[rev-vdW-DF2] clean NiAl(110), ordered monolayer of the thiol C4H10S (R-SH → RS* + ½ H2, R = butyl) (remark: this kind of calculation missed its lab check): most favorable packing density by energy per molecule (3.46 or 4.33) = 4.33 molecules/nm²
[rev-vdW-DF2] bare Al(111) surface, ordered monolayer of the carboxylic acid C5H10O2 (R-COOH → RCOO* + ½ H2, R = butyl) (remark: this kind of calculation missed its lab check): surface coverage that minimizes the energy per molecule (out of 3.63, 4.15 and 4.84) = 3.63 molecules/nm²
[BEEF-vdW on rev-vdW-DF2 geometries] bare tetragonal SrTiO3(001), SrO-ended, ordered monolayer of the carboxylic acid C7H6O2 (R-COOH → RCOO* + H*, R = phenyl, H* on a surface anion) (remark: this kind of calculation missed its lab check): surface coverage that minimizes the energy per molecule (out of 2.2, 3.3 and 4.95) = 2.20 molecules/nm²
[r2SCAN+rVV10 on rev-vdW-DF2 geometries] bare Ir(111) surface, ordered monolayer of the phosphonic acid C6H7O3P (R-PO(OH)2 → RPO3* + H2, R = phenyl) (remark: this kind of calculation missed its lab check): surface coverage that minimizes the energy per molecule (out of 3.93, 4.49 and 5.24) = 5.24 molecules/nm²